Within r²SCAN, a Ga atom (bonded to 4 O; 3.65 Å from the defect) at an O vacancy (charge +2; the missing O was bonded to 3 In and 1 Ga; nearest metals In at 2.4 Å, In at 2.4 Å, In at 2.5 Å, Ga at 2.6 Å and Ga at 2.6 Å) in amorphous In-Ga-Zn oxide (In:Ga:Zn = 2:3:1) (remark: not checked against measurements; a learned potential made the glass; includes a lasting rearrangement of the glass; without the cell's charged background, about 0.2 eV higher per unit of positive charge; with the core hole its sign may differ) is found to have a Ga 1s binding energy shift in the initial-state approximation, relative to the Ga mean in the pristine film of 0.20 eV and an initial-state Ga 1s core-level shift (CLS) from the same atom's binding energy in the pristine structure of -0.19 eV.

A Ga atom (bonded to 4 O; to 5 O without the defect; 2.37 Å from the defect) at an O vacancy (charge 0; the missing O was bonded to 3 Ga; nearest metals Ga at 1.9 Å, Ga at 2.2 Å, Ga at 2.4 Å, Ga at 2.6 Å and Ga at 3.9 Å) in a-In-Ga-O (cation ratio In:Ga = 1:5) was studied in r²SCAN (remark: not checked against measurements; a learned potential made the glass; with the core hole its sign may differ), where its Ga 1s binding energy shift in the initial-state approximation, relative to the Ga mean in the pristine film equals -0.05 eV and its initial-state Ga 1s core-level shift (CLS) from the same atom's binding energy in the pristine structure equals 0.37 eV.

A Ga atom (bonded to 4 O; 3.17 Å from the defect) at interstitial H (charge -1; as a hydroxyl; nearest metals Zn at 2.4 Å, Zn at 2.5 Å, Ga at 2.9 Å, Ga at 3.2 Å and In at 3.3 Å) in non-crystalline In–Ga–Zn oxide with [In]:[Ga]:[Zn] = 3:1:2 was studied in r²SCAN (remark: not checked against measurements; a learned potential made the glass; it may ionize in a larger cell; metals trap two of the electrons, and in HSE06 such forms are almost never as stable as charge +1; includes a lasting rearrangement of the glass; without the cell's charged background, about 0.2 eV higher per unit of positive charge; with the core hole its sign may differ), where its Ga 1s binding energy shift in the initial-state approximation, relative to the Ga mean in the pristine film equals -0.07 eV and its initial-state Ga 1s core-level shift (CLS) from the same atom's binding energy in the pristine structure equals -0.08 eV.

Within r²SCAN, a Ga atom (bonded to 4 O and 1 H; to 5 O without the defect; 2.00 Å from the defect) at an O vacancy holding one H (charge -1; as H on metal; the missing O was bonded to 3 Ga; nearest metals Ga at 1.6 Å, Ga at 2.1 Å, Ga at 2.9 Å, In at 3.1 Å and In at 3.4 Å) in a-In-Ga-O (cation ratio In:Ga = 1:2) (remark: not checked against measurements; a learned potential made the glass; metals trap two of the electrons, and in HSE06 such forms are almost never as stable as charge +1; includes a lasting rearrangement of the glass; without the cell's charged background, about 0.2 eV higher per unit of positive charge; with the core hole its sign may differ) is found to have a Ga 1s binding energy shift in the initial-state approximation, relative to the Ga mean in the pristine film of 0.47 eV and an initial-state Ga 1s core-level shift (CLS) from the same atom's binding energy in the pristine structure of 0.60 eV.